Calculated properties

compound, case, theory, remark, C_Q (e²qQ/h) of ¹⁷O [MHz]
a-InGaZnO₄, "O atom (bonded to 2 In and 2 Zn; 3.41 Å from the defect) at interstitial H (charge -1; as a hydroxyl; nearest metals Zn at 2.3 Å, Ga at 2.4 Å, Zn at 2.6 Å, Ga at 2.7 Å and Zn at 2.7 Å)", LAK on r2SCAN geometries, "such values missed their lab check; a learned potential made the glass; the structure isn't a minimum in HSE06; it may ionize in a larger cell; metals trap two of the electrons, and in HSE06 such forms are almost never as stable as charge +1; includes a lasting rearrangement of the glass", 1.67